Calculations on BaSrSbI (space group R3m) with LDA yield an electron effective mass of 0.34 m_e.
With PBEsol, we obtain for Ga2Al2As3Sb (space group C2) an electron effective mass of 0.07 m_e.
Calculations on BaCaIn2Al2Te8 (space group P422) with PBEsol yield an electron effective mass of 0.21 m_e.
Calculations on MgCd4Se3Te2 (space group R3m) with r2SCAN yield an electron effective mass of 0.12 m_e.
Calculations on Mg5S4Se (space group I4/mmm) with AM05 (remark: doubtful) yield an electron effective mass of 0.34 m_e.
With TASK, we obtain for Cs3H2F (space group P-3m1) an electron effective mass of 0.71 m_e.
Calculations on Rb2InSbTe4 (space group P2/m) with r2SCAN yield an electron effective mass of 0.34 m_e.
Calculations on LiGaGeSeS3 (space group P1) with r2SCAN+D3(BJ)-ATM yield an electron effective mass of 0.96 m_e.